First-principles data

PBE gives lutetium osmium boride (LuOs3B2) [Imma, no. 74] (spin polarization neglected) a density of 15.96 g/cm^3, a cohesive energy of 7.30 eV/atom and a DOS at the Fermi level of 0.51 per eV per atom. r²SCAN predicts that Rb2VO2(AsO4) [P-1, no. 2] has a net magnetization of 0.00 μB/atom.